Computed values

compound; symmetry; case; theory; remark; result
Si2CGe; #156; -; RPBE; -; density of states within about 0.2 eV of the Fermi level 0.163 states/eV per atom
ZnMg2Si2; #13; (001) surface plane, film thickness 10.0 Å; DFT-PBE; -; density of states within about 0.2 eV of the Fermi level 0.136 states/eV per atom
WC-type MoP; -; (11-20) surface plane, film thickness 4.8 Å; DFT-PBEsol; -; density of states within about 0.2 eV of the Fermi level 0.406 states/eV per atom
hcp Y; P63/mmc; (11-20) surface, 9.0 Å film; DFT-PBEsol; -; density of states within about 0.2 eV of the Fermi level 1.950 states/eV per atom
NiPtV; #44; -; r2SCAN+SOC; -; "density of states within about 0.2 eV of the Fermi level 0.800 states/eV per atom; mean Fermi velocity 3.566 10⁵ m/s"
PtMo; -; (001) thin film, ~10 Å slab cut parallel to {10-10} of the hexagonal parent structure, with Ag occupying the outermost Pt sites; DFT (LDA); -; density of states within about 0.2 eV of the Fermi level 1.075 states/eV per atom
Ag; -; (0001) thin film, ca. 12 Å thick, outermost silver exchanged for copper; BLYP; -; density of states within about 0.2 eV of the Fermi level 0.317 states/eV per atom
Mo2Nb; #164; (10-10) surface plane, film thickness 7.9 Å; WC; doubtful: the cells may differ in a second way, such as a distortion that only some of them made, so their differences needn't come from the stated change; density of states within about 0.2 eV of the Fermi level 0.968 states/eV per atom
MoFe2B4; Immm; -; DFT-PBEsol; -; "density of states within about 0.2 eV of the Fermi level 0.534 states/eV per atom; spin polarisation near the Fermi level -61.97 %; largest spin moment on one atom 0.716 μB"
NiAs-type CuSn; -; (10-10) surface plane, film thickness 10.6 Å; DFT-r2SCAN; -; density of states within about 0.2 eV of the Fermi level 0.430 states/eV per atom
CuAu4; #166; (10-11) surface plane, film thickness 5.0 Å; DFT-PBEsol; -; density of states within about 0.2 eV of the Fermi level 0.319 states/eV per atom
NiSi2; Fm-3m; (110) surface, 9.6 Å film; DFT-PBE; -; density of states within about 0.2 eV of the Fermi level 0.269 states/eV per atom
ZrS; #129; (001) surface plane, film thickness 16.1 Å; DFT (LDA); -; density of states within about 0.2 eV of the Fermi level 0.572 states/eV per atom
RuCoNiGe6; P3m1; (11-20) surface, 6.1 Å film; DFT-PBE; -; density of states within about 0.2 eV of the Fermi level 0.587 states/eV per atom
ReMo2WS8; #6; two-dimensional structure, 2L; PBE+D3(BJ); -; density of states within about 0.2 eV of the Fermi level 0.436 states/eV per atom
face-centered cubic Ir; -; -; revPBE; -; "density of states within about 0.2 eV of the Fermi level 0.990 states/eV per atom; mean Fermi velocity 7.410 10⁵ m/s"